Calculated properties

[r2SCAN] an extra O atom in amorphous Al60Ti40, in one cell, at the highest saddle of the easiest endless path, with nearby atoms Al 1.83, Ti 1.91, Ti 1.98, Al 2.00 Å away (remark: a learned potential made the glass): approximate partial volume of O = 9.1 Å³, change in the cell's magnetic moment on adding O = 0.17 μB, maximum host-atom displacement d_max (found for titanium) = 0.29 Å